{"compound": "Sn4CGe3", "space_group": "Amm2", "method": "r2SCAN", "density [g/cm³]": 5.680, "mean distance to the nearest neighbour [Å]": 2.451, "lattice constant a [Å]": 4.144, "lattice constant b [Å]": 8.454, "lattice constant c [Å]": 11.76, "mean distance from the Sn site to its first shell of neighbours [Å]": 2.606}
{"compound": "HfLiPbRh", "space_group": "F-43m", "method": "r2SCAN", "density [g/cm³]": 12.07, "mean distance to the nearest neighbour [Å]": 2.808, "lattice constant a [Å]": 6.485, "mean distance from the Pb site to its 8 nearest neighbours [Å]": 2.808}
{"compound": "GaO4Sr2", "space_group": "I4/mmm", "method": "r2SCAN", "density [g/cm³]": 5.405, "mean distance to the nearest neighbour [Å]": 2.117, "lattice constant a [Å]": 3.888, "lattice constant c [Å]": 12.56, "mean distance from the Ga site to its 6 nearest neighbours [Å]": 1.967}
{"compound": "Cs6OTe2", "space_group": "P-3m1", "method": "r2SCAN", "density [g/cm³]": 4.559, "mean distance to the nearest neighbour [Å]": 3.108, "lattice constant a [Å]": 8.244, "lattice constant c [Å]": 6.614, "mean distance from the Cs site to its first shell of neighbours [Å]": 2.875}